According to DFT (r2SCAN), orthorhombic Gd2Ni3Si5 in Ibam (remark: metallic, and in good metals electrons carry most of the heat) has a bulk modulus divided by modulus of rigidity of 1.66, a longitudinal wave speed c_L of 6.04 km s⁻¹, a transverse speed of sound of 3.49 km s⁻¹, a Debye sound velocity v_D of 3.87 km s⁻¹, a Debye temperature of 467 K and a κ_L,min of 1.2 W/(m·K).

At the DFT (r2SCAN) level, hexagonal LiEu4(CN2)3I3 in P63/mmc shows a bulk modulus divided by modulus of rigidity of 2.72, a longitudinal wave speed c_L of 3.55 km s⁻¹, a transverse speed of sound of 1.76 km s⁻¹, a Debye sound velocity v_D of 1.98 km s⁻¹, a Debye temperature of 218 K and a κ_L,min of 0.54 W/(m·K).

According to r2SCAN+U, Mn(AsF6)2 in I-42d has a bulk modulus divided by modulus of rigidity of 3.03, a longitudinal wave speed c_L of 2.93 km s⁻¹, a transverse speed of sound of 1.40 km s⁻¹, a Debye sound velocity v_D of 1.58 km s⁻¹, a Debye temperature of 193 K and a κ_L,min of 0.54 W/(m·K).

At the DFT (r2SCAN) level, monoclinic Y(CN2)F in P21/m shows a bulk modulus divided by modulus of rigidity of 1.99, a longitudinal wave speed c_L of 6.25 km s⁻¹, a transverse speed of sound of 3.43 km s⁻¹, a Debye sound velocity v_D of 3.82 km s⁻¹, a Debye temperature of 495 K and a κ_L,min of 1.4 W/(m·K).

At the DFT (r2SCAN) level, Sc3Ag2Zn in P4/mmm (remark: metallic, and in good metals electrons carry most of the heat) shows a bulk modulus divided by modulus of rigidity of 2.23, a longitudinal wave speed c_L of 4.83 km s⁻¹, a transverse speed of sound of 2.56 km s⁻¹, a Debye sound velocity v_D of 2.86 km s⁻¹, a Debye temperature of 317 K and a κ_L,min of 0.77 W/(m·K).

At the r2SCAN+rVV10 level, tetragonal BaMg2Sb2 in I4/mmm shows a bulk modulus divided by modulus of rigidity of 2.02, a longitudinal wave speed c_L of 3.68 km s⁻¹, a transverse speed of sound of 2.01 km s⁻¹, a Debye sound velocity v_D of 2.24 km s⁻¹, a Debye temperature of 213 K and a κ_L,min of 0.44 W/(m·K).

At the DFT (r2SCAN) level, orthorhombic Sc2Pt4GaSi in Amm2 (remark: metallic, and in good metals electrons carry most of the heat) shows a bulk modulus divided by modulus of rigidity of 2.61, a longitudinal wave speed c_L of 4.64 km s⁻¹, a transverse speed of sound of 2.33 km s⁻¹, a Debye sound velocity v_D of 2.62 km s⁻¹, a Debye temperature of 308 K and a κ_L,min of 0.81 W/(m·K).

According to DFT (r2SCAN), rhombohedral BaCa6O(AsO4)4 in R-3m has a bulk modulus divided by modulus of rigidity of 2.34, a longitudinal wave speed c_L of 5.99 km s⁻¹, a transverse speed of sound of 3.13 km s⁻¹, a Debye sound velocity v_D of 3.50 km s⁻¹, a Debye temperature of 432 K and a κ_L,min of 1.2 W/(m·K).